| formula | case | method | remark | nuclear quadrupole coupling constant C_Q of ¹⁷O [MHz] | asymmetry η_Q of the quadrupole coupling tensor |
|---|---|---|---|---|---|
| amorphous-phase InGaZnO4 | O atom (bonded to 2 In and 1 Zn; to 2 In and 2 Zn without the defect; 2.62 Å from the defect) at an O vacancy (charge +2; the missing O was bonded to 3 In and 1 Zn; nearest metals Zn at 1.7 Å, In at 2.2 Å, In at 2.3 Å, Ga at 3.1 Å and Ga at 3.3 Å) | DFT-r2SCAN | such values missed their lab check; a learned potential made the glass; includes a lasting rearrangement of the glass; the sign means little, as η is near 1 | -4.32 | 0.99 |